DFT results

| formula | space group | case | functional | remark | result |
|---|---|---|---|---|---|
| L12 TiIr3 | Pm-3m | Cu dopant on an Ir site (CuIr), substituted fraction x = 1/24 | GGA-PBEsol | - | substitution energy 0.84 eV |
| rhombohedral LaFeO3 | R-3c | - | WC | - | calculated VBM–CBM gap 0.00 eV |
| LuCu2O4 | I41/a | - | r2SCAN meta-GGA | - | V/N 10.6 Å3/atom |
| BaTiN2 | P4/nmm | vanadium dopant on a Ti site, substituted fraction x = 1/8 | HSE06 hybrid DFT | doubtful | calculated largest energy gap near the Fermi level 1.286 eV |
| Mg3Ni4P4 | C2/m | - | AM05 | - | near-Fermi-level density of states (DOS, window half-width ≈ 0.4 eV) 0.423 states/eV per atom |
| Cs2AgRhF6 | Fm-3m | (110) surface plane, film 12.4 angstroms in thickness | r2SCAN meta-GGA | - | surface energy γ 0.44 J m-2 |
| LiIn2Se3I | P1 | - | GGA-PBEsol | - | V/N 29.4 Å3/atom |
| V4Fe5Al | P4/mmm | - | PET-OMat-S (machine-learned potential) | - | C44 87.45 GPa; polycrystalline Poisson's ratio ν (Hill average) 0.328; longitudinal sound velocity vl (polycrystalline) 6.401 km s⁻¹; aggregate shear-wave velocity VS 3.237 km s⁻¹; Debye temperature derived from elastic moduli 474.2 K |
| InGeBr3 | R-3 | - | GGA-PBEsol | - | V/N 32.6 Å3/atom |
| MgWPt2 | P4/mmm | neutral missing Pt atom (VPt), supercell of 32 atoms | HISS | - | near-Fermi-level density of states (DOS, window half-width ≈ 0.4 eV) 0.351 states/eV per atom |
| Sc3O | R-3c | (10-10) surface plane, film 8.1 angstroms in thickness | MACE-MPA-0 (machine-learned potential) | - | surface energy γ 1.39 J m-2 |
| VWAsP | Pmn21 | (100) surface plane, film 9.8 angstroms in thickness | SG4 | - | near-Fermi-level density of states (DOS, window half-width ≈ 0.2 eV) 0.652 states/eV per atom |
| FeCoSn4 | I422 | neutral missing Co atom (VCo), 24-site supercell, all Δμ = 0 relative to the elemental phases | BEEF-vdW | doubtful: it includes the strain energy of another functional's geometry | ΔEf 0.38 eV |
| Ga5PAs3Sb | Cm | - | r2SCAN+SOC | doubtful: it includes the strain energy of another functional's geometry | ΔHf -0.40 eV/atom |
| Zr2TaRh | P4/mmm | - | optB88-vdW | - | near-Fermi-level density of states (DOS, window half-width ≈ 0.4 eV) 0.921 states/eV per atom |
| La2Cu3Si | P63/mmc | (10-10) surface plane, film 4.8 angstroms in thickness | r2SCAN meta-GGA | - | near-Fermi-level density of states (DOS, window half-width ≈ 0.2 eV) 0.837 states/eV per atom |